Simulation summary

Mg2ZrPt4Ge (P4/mmm) / SevenNet-0 (machine-learned potential) (remark: doubtful: the cell is unstable against strain in DFT) / elastic constant C44 37.41 GPa / Hill-averaged Poisson ratio 0.440 / longitudinal wave velocity of the polycrystalline aggregate 3.877 km/s / polycrystalline transverse sound velocity 1.273 km/s / Debye temperature from elastic constants 169.2 K
IrGa2 (Fm-3m) / DFT (PBEsol) / elastic constant C44 35.18 GPa / direction-averaged Drude plasma frequency 7.487 eV / ⟨ρλ⟩ (orientational average) 8.638 10⁻¹⁶ Ω m² / Hill-averaged Poisson ratio 0.412 / longitudinal wave velocity of the polycrystalline aggregate 4.162 km/s / polycrystalline transverse sound velocity 1.607 km/s
In3Ga2Al2Sb7 (I-4m2) / PET-OMAD-S (machine-learned potential) / elastic constant C44 30.18 GPa / Hill-averaged Poisson ratio 0.283 / calculated Vickers hardness (empirical relation) 3.444 GPa / longitudinal wave velocity of the polycrystalline aggregate 3.778 km/s / polycrystalline transverse sound velocity 2.078 km/s / Debye temperature from elastic constants 219.0 K
Ga4Al2PSb5 (P3m1) / DFT (PBEsol) / elastic constant C44 25.54 GPa / Hill-averaged Poisson ratio 0.265 / calculated Vickers hardness (empirical relation) 4.716 GPa / longitudinal wave velocity of the polycrystalline aggregate 4.441 km/s / polycrystalline transverse sound velocity 2.511 km/s / Debye temperature from elastic constants 276.6 K
Li2HfBr6 (P-31m) / PET-OMAD-S+D3(BJ) (machine-learned potential) / elastic constant C44 7.06 GPa / Hill-averaged Poisson ratio 0.231
Zn4CdS3Se2 (I4mm) / SevenNet-0 (machine-learned potential) / elastic constant C44 20.65 GPa / Hill-averaged Poisson ratio 0.360 / longitudinal wave velocity of the polycrystalline aggregate 4.128 km/s / polycrystalline transverse sound velocity 1.933 km/s / Debye temperature from elastic constants 238.6 K
TiCu3Zn4 (P4/mmm) / SevenNet-l3i5 (machine-learned potential) (remark: doubtful: it relaxed to a cell whose proportions differ from the given one's by over 8%) / elastic constant C44 43.55 GPa / Hill-averaged Poisson ratio 0.392 / longitudinal wave velocity of the polycrystalline aggregate 4.494 km/s / polycrystalline transverse sound velocity 1.893 km/s / Debye temperature from elastic constants 265.3 K
YScHf (I4mm) / SevenNet-l3i5 (machine-learned potential) / elastic constant C44 19.13 GPa / Hill-averaged Poisson ratio 0.391 / longitudinal wave velocity of the polycrystalline aggregate 3.660 km/s / polycrystalline transverse sound velocity 1.551 km/s / Debye temperature from elastic constants 176.4 K
MgHgS2 (R-3m) / PBEsol+D3(BJ) / elastic constant C44 -4.10 GPa
BeSiBi2 (I-42d) / PET-OMAD-S (machine-learned potential) / elastic constant C44 36.73 GPa / highest Γ-point phonon frequency of the simulation cell 470.8 cm-1 / Hill-averaged Poisson ratio 0.269 / longitudinal wave velocity of the polycrystalline aggregate 3.557 km/s / polycrystalline transverse sound velocity 2.000 km/s / Debye temperature from elastic constants 221.5 K
ScTi2N3 (P-3m1) / DFT (PBEsol) / elastic constant C44 206.4 GPa / direction-averaged Drude plasma frequency 5.268 eV / ħω_p,ab 5.720 eV / c-axis Drude plasma frequency 4.223 eV / ⟨ρλ⟩ (orientational average) 10.97 10⁻¹⁶ Ω m² / ab-plane ρ × λ 9.303 10⁻¹⁶ Ω m²
WVSi2 (P4mm) / PET-OMAD-S (machine-learned potential) / elastic constant C44 139.3 GPa / Hill-averaged Poisson ratio 0.266 / longitudinal wave velocity of the polycrystalline aggregate 6.262 km/s / polycrystalline transverse sound velocity 3.536 km/s / Debye temperature from elastic constants 494.2 K
Ti5Ir3 (P4/mmm) / MACE-MPA-0 (machine-learned potential) / elastic constant C44 90.09 GPa / Hill-averaged Poisson ratio 0.348
CuGeP2 (I-42d) / PET-OMAD-S (machine-learned potential) / elastic constant C44 27.95 GPa / Hill-averaged Poisson ratio 0.398
RhAg4 (I4/m) / MACE-MPA-0 (machine-learned potential) / elastic constant C44 53.67 GPa / highest Γ-point phonon frequency of the simulation cell 152.7 cm-1 / Hill-averaged Poisson ratio 0.340 / longitudinal wave velocity of the polycrystalline aggregate 3.816 km/s / polycrystalline transverse sound velocity 1.880 km/s / Debye temperature from elastic constants 243.8 K
Ge2Bi2Se5 (R3m) / rev-vdW-DF2 / elastic constant C44 7.55 GPa / Hill-averaged Poisson ratio 0.333
Zr3Bi2 (R-3m) / PET-OMat-S (machine-learned potential) / elastic constant C44 38.71 GPa / Hill-averaged Poisson ratio 0.323 / longitudinal wave velocity of the polycrystalline aggregate 3.626 km/s / polycrystalline transverse sound velocity 1.855 km/s / Debye temperature from elastic constants 208.1 K
BaCoAsO6 (P312) / DFT (PBEsol) / elastic constant C44 37.89 GPa / max. atomic spin moment m_s 1.189 Bohr magnetons / Hill-averaged Poisson ratio 0.317 / longitudinal wave velocity of the polycrystalline aggregate 5.781 km/s / polycrystalline transverse sound velocity 2.994 km/s / Debye temperature from elastic constants 421.5 K
La2CdCuSi2 (P-6m2) / PET-OMat-S (machine-learned potential) / elastic constant C44 48.04 GPa / Hill-averaged Poisson ratio 0.255 / longitudinal wave velocity of the polycrystalline aggregate 4.590 km/s / polycrystalline transverse sound velocity 2.632 km/s / Debye temperature from elastic constants 304.9 K
BaZnAsH (P3m1) / MACE-MPA-0+D3(BJ) (machine-learned potential) / elastic constant C44 43.88 GPa / Hill-averaged Poisson ratio 0.223 / longitudinal wave velocity of the polycrystalline aggregate 4.159 km/s / polycrystalline transverse sound velocity 2.484 km/s / Debye temperature from elastic constants 300.1 K
Y2SbSe (P4/mmm) / MACE-MPA-0 (machine-learned potential) / elastic constant C44 24.74 GPa / Hill-averaged Poisson ratio 0.248 / longitudinal wave velocity of the polycrystalline aggregate 4.392 km/s / polycrystalline transverse sound velocity 2.544 km/s / Debye temperature from elastic constants 279.4 K
Ti5NbRh2 (P-4m2) / PET-OMAD-S (machine-learned potential) / elastic constant C44 46.12 GPa / Hill-averaged Poisson ratio 0.358 / longitudinal wave velocity of the polycrystalline aggregate 5.392 km/s / polycrystalline transverse sound velocity 2.536 km/s / Debye temperature from elastic constants 341.3 K
CaZnC2N4 (R-3m), 1/1 SL / PET-OMat-S (machine-learned potential) / elastic constant C44 8.93 GPa / Hill-averaged Poisson ratio 0.407 / longitudinal wave velocity of the polycrystalline aggregate 5.886 km/s / polycrystalline transverse sound velocity 2.331 km/s / Debye temperature from elastic constants 335.6 K
AgAlSiS4 (I-4) / PET-OMAD-S (machine-learned potential) / elastic constant C44 31.22 GPa / Hill-averaged Poisson ratio 0.261 / longitudinal wave velocity of the polycrystalline aggregate 4.666 km/s / polycrystalline transverse sound velocity 2.654 km/s / Debye temperature from elastic constants 320.5 K